formula	symmetry	method	calculated energy band gap [eV]	measured
perovskite calcium titanate	Pnma, no. 62	PBE0	4.68	band gap = 3.4 eV